Li3Mg2O6Os in No. 12 was studied in DFT-r2SCAN, where its ρ_calc equals 5.34 g/cm3, its formation energy ΔEcp relative to the most competing phases equals -13 meV per atom and its atomisation energy per atom equals 4.98 eV per atom.